Calculated properties

Cleavage along a (0001) plane doped with Mg at Co sites in Co (space group P6_3/mmc, hexagonal) (4.78 Mg atoms/nm² (1 per 4 primitive surface cells), charge-neutral supercell, cleaved between atomic layers 1.98 Å apart) was studied in PBEsol, where its largest magnetic moment on any atom after rigid separation by 0.25 Å equals 1.66 Bohr magnetons, its largest magnetic moment on any atom after rigid separation by 0.45 Å equals 1.71 Bohr magnetons, its largest magnetic moment on any atom after rigid separation by 0.55 Å equals 1.72 Bohr magnetons, its largest magnetic moment on any atom after rigid separation by 0.65 Å equals 1.74 Bohr magnetons, its largest magnetic moment on any atom after rigid separation by 0.9 Å equals 1.76 Bohr magnetons and its largest magnetic moment on any atom after rigid separation by 1.4 Å equals 1.78 Bohr magnetons.
Within PBEsol on rescaled r2SCAN geometries, a suspended 0.59 nm diameter [111]-oriented nanowire of CoSi (space group P2_13, cubic) (20-atom Co10Si10 repeat unit) (remark: a lower magnetic state may have been missed) is found to have a largest atomic moment, m_max of 1.22 Bohr magnetons, a minimum local magnetic moment (negative if antiparallel to the largest) of -0.02 Bohr magnetons and a signed sum of atomic magnetic moments in the 20-atom cell of 6.16 Bohr magnetons.